| Crystal | Functional | Remark | Dimerisation energy (per dimer, negative if bound) [eV] |
|---|---|---|---|
| gaseous InF(OCH3)2 | ωB97M-V//r²SCAN+rVV10 | only r2SCAN+rVV10 has a lab check's verdict | -2.45 |
| gaseous AlH3 | ωB97M-V//r²SCAN+rVV10 | only r2SCAN+rVV10 has a lab check's verdict | -1.58 |